When MnCoGe (space group Ima2) is calculated with DFT-r2SCAN, the V/N is 12.9 A^3/atom.
We ran DFT-r2SCAN on LiCuAl$_4$ (space group I4/mmm) and found that its density is 3.28 g/cc, its energy above the convex hull of competing phases is 52 meV per atom, its atomisation energy per atom is 3.43 eV/atom and its total density of states (TDOS) at E$_F$ is 0.31 per eV per atom.
We ran DD-r2SCANH with spin-orbit coupling on tsumgallite (GaO(OH)) and found that its lowest direct band-to-band transition energy minus band gap in DD-r2SCANH is 0.00 eV.
We ran r2SCAN+rVV10 on AgAl$_2$SbTe$_2$ (space group I$\bar{4}$m2) and found that its E$_{form}$ is -0.32 eV/atom.
When KBa2SrTi2Ta2O12 (space group P-4m2) is calculated with DFT-r2SCAN, the elastic shear modulus is 115 GPa and the Young's modulus E is 285 GPa.
We ran DFT-r2SCAN on MgPtH (space group P4/mmm) and found that its bulk modulus K is 121 GPa.
When Hf$_3$Bi (space group I$\bar{4}$) (gap: HSE06, wavelength: 193, period: 100, width: 30, height: 150) is calculated with r2SCAN, with independent particles, the index of refraction of the film at 193 nm is 1.86 and the extinction coefficient κ of the film at a wavelength of 193 nm is 2.36.
When TlYO2 (space group R-3m) (temperature: 300, carriers: electrons, doping: 19) is calculated with DFT-r2SCAN, the ε$_∞$ (AMSET input) is 6.1.